DFT results

CaSc2Cu9 (No. 12) | LDA (remark: doubtful: the k-mesh, or the interpolation on it, may be too coarse) | electronic density of states near the Fermi level (within about 0.4 eV): 0.651 states/eV per atom
Cd2Zn3Se2Te3 (Cm), (010) surface, 4.3 Å film | N12-SX | calculated E_gap: 3.02 eV
In5GaP6 (No. 5) | GGA-PBEsol | speed of sound (longitudinal, polycrystalline): 4.963 km s⁻¹ | transverse wave speed cT in a polycrystalline solid: 2.722 km s⁻¹ | Debye temperature (elastic): 311.4 K
(001) PdAu2Cu2Zn2 surface (No. 12), film thickness 18.8 Å | HSE (remark: doubtful: it includes the strain energy of another functional's geometry) | surface energy σ: 1.24 J m⁻²
Ti3ZnC2 (No. 194), zirconium atom occupying a titanium lattice site (ZrTi) (3-fold site), 1 of 24 replaced | GGA-PBEsol | substitution energy E_sub: 0.28 eV
Pt3SeS5 (No. 8), nanosheet, 2-layer slab | rev-vdW-DF2 (remark: doubtful) | valence band maximum below the vacuum level: 5.49 eV
Sb2AsS2 (No. 12), zinc atom occupying a sulfur lattice site (ZnS) (3-fold site), 12.5% Zn-doped | evGW0@r2SCAN | calculated largest Eg near the Fermi energy: 0.845 eV | calculated energy gap between occupied and unoccupied states: 0.845 eV
Lu3Au3Sb4 (I-43d), Hf substituting for Lu, 1 in 12 | r²SCAN | lattice constant a: 9.770 Å | ⟨dNN⟩ (dopant site, 12-fold coordination): 3.215 Å | lattice volume change on a per-atom basis: -0.656 %